When Ag5In in P-62m is calculated with r2SCAN+rVV10, the density of states within about 0.2 eV of the Fermi level is 0.258 states/eV per atom.
When Cu<sub>2</sub>GeSb<sub>2</sub>SiZr<sub>2</sub> in P-4m2 is calculated with OFR2 (remark: doubtful: it includes the strain energy of another functional's geometry), the formation energy is -0.44 eV/atom.
When Cl<sub>6</sub>HgNb<sub>2</sub> in C2/m is calculated with rVV10, the volume is 24.2 Å³/atom.
We ran rev-vdW-DF2 on AlCoRuZr in F-43m and found that its density of states within about 0.2 eV of the Fermi level is 0.161 states/eV per atom and its mean Fermi velocity is 3.377 10⁵ m/s.
We ran r2SCAN on In3GaTeS3 in Pm (+0.5% biaxial strain in the (001) plane) and found that its longest distance from Ga to its first shell of neighbours is 2.701 Å and its strain normal to the (001) plane is -0.166 %.
We ran r2SCAN+rVV10 on GePtTi in P6<sub>3</sub>mc and found that its formation energy is -0.84 eV/atom.
We ran PBEsol on HgSc₂Se₄ in P4̄2m, tetragonal and found that its computed smallest direct gap is 1.196 eV.
When Au<sub>2</sub>Cu<sub>3</sub>Sn in C2/m is calculated with PBEsol, the density of states within about 0.2 eV of the Fermi level is 0.298 states/eV per atom.
When LaPdPtY in Amm2 is calculated with AM05, the volume is 23.0 Å³/atom.
When CSeTiZr in R3m is calculated with RPA@r2SCAN (remark: doubtful: it includes the strain energy of another functional's geometry), the formation energy is -1.24 eV/atom.
When Zn6TiO8 in Fm-3m is calculated with r2SCAN+D3(BJ), the static dielectric constant is 24.0.
We ran PET-OMat-S (machine-learned potential) on As<sub>4</sub>GaIn<sub>4</sub>P in Imm2 and found that its elastic Debye temperature is 256.5 K.